Formula & Symmetry & Case & Method & Remark & Result \\
\hline
Cu2CdSnS3Se & Cm & neutral S-on-Se antisite, 32-atom cell, from the pure elements & r2SCAN meta-GGA & - & E_f -0.2 eV \\
Ru4GeSi3 & P4/mmm & (110) surface, 8.3 Å film & r2SCAN meta-GGA & - & average DOS within approximately ±0.2 eV of the Fermi level 0.383 states/eV per atom \\
Ta2WMo8 & No. 12 & (001) surface plane, 6.8-Å-thick slab & DFT (PBEsol) & - & WF 3.9 eV \\
In2Ga2BAs5 & No. 119 & - & PET-MAD-S 1.6+D3(BJ) (machine-learned potential) & - & Hill-averaged shear modulus G_H 37.74 GPa; E_VRH 96.24 GPa; C11 124.6 GPa; C12 32.45 GPa; C13 52.19 GPa; C33 119.5 GPa \\
La3AlO & No. 63 & Zr dopant on a La site (15-fold site), sublattice concentration 1/18 & DFT (PBEsol) & - & average DOS within approximately ±0.4 eV of the Fermi level 0.845 states/eV per atom \\
K2NaCdF6 & I4/m & neutral H interstitial, 30-atom cell & DFT (PBEsol) & doubtful: the average over energy may be far from the value at the Fermi level itself, and can even change the other way & average DOS within approximately ±0.4 eV of the Fermi level 0.442 states/eV per atom \\
W2CrTeO12 & P1 & neutral O interstitial, 32-atom cell, from the pure elements & r2SCAN meta-GGA & - & E_f 1.9 eV \\
CuInW2O8 & No. 3 & neutral missing W atom (site 2 of 2), supercell size: 24 atoms & HSE06 hybrid DFT & - & calculated widest band gap in the vicinity of the Fermi level 1.688 eV; calculated HOMO-LUMO gap 0.810 eV; total magnetization of the cell 4 Bohr magnetons; largest local spin magnetic moment μ_spin 0.968 Bohr magnetons \\